BePbN2 [I-42d] was studied in DFT-LDA, where its ΔHf equals -0.16 eV/atom.
La2CuSi2 [C2/m] was studied in vdW-DF-cx (remark: doubtful: it includes the strain energy of another functional's geometry), where its ΔHf equals -0.65 eV/atom.
Within PET-OMat-S (machine-learned potential), Rb2Na2AuBr2Cl [P2/m, no. 10] is found to have a ΔHf of -1.37 eV/atom.
CuSiP2 [I-42d, no. 122] was studied in optB88-vdW, where its ΔHf equals -0.09 eV/atom.
Within GGA-PBEsol, PdAu3In6 [P3m1, no. 156] is found to have a ΔHf of -0.29 eV/atom.
Within GGA-PBEsol, MnFe7B8 [Cm] is found to have a ΔHf of -0.47 eV/atom.
Cr6InP [Pm-3, no. 200] was studied in HSE, where its ΔHf equals 0.86 eV/atom.
Fr2PtF6 [Fm-3m, no. 225] was studied in GGA-PBEsol, where its ΔHf equals -2.16 eV/atom.
In3Al2Ga2N2As5 [Cm, no. 8] was studied in r²SCAN+D3(BJ)-ATM, where its ΔHf equals -0.39 eV/atom.
Within DFT-LDA, MnCd2 [P4/mmm] (remark: not the ground state; doubtful: it includes the strain energy of another functional's geometry) is found to have a ΔHf of 0.46 eV/atom.
Within vdW-DF2, Sr4Sb2O [I4mm] is found to have a ΔHf of -1.74 eV/atom.
La2PdNiPb2 [P-6m2, no. 187] was studied in AM05, where its ΔHf equals -0.52 eV/atom.
Within DFT-LDA, Mo3S2Te4 [P3m1] (remark: doubtful: it includes the strain energy of another functional's geometry) is found to have a ΔHf of -0.36 eV/atom.
Within HSE, SrAuCu4 [P-6m2, no. 187] (remark: doubtful: it includes the strain energy of another functional's geometry) is found to have a ΔHf of -0.17 eV/atom.
Within TM, NbRuCo4 [F-43m, no. 216] (remark: doubtful: it includes the strain energy of another functional's geometry) is found to have a ΔHf of -0.10 eV/atom.
CaAu4In2 [I4/mmm, no. 139] was studied in r²SCAN, where its ΔHf equals -0.47 eV/atom.